compound  space group  functional  volume [Å³ per atom]
LiCaN  P42/mmc  r²SCAN  15.3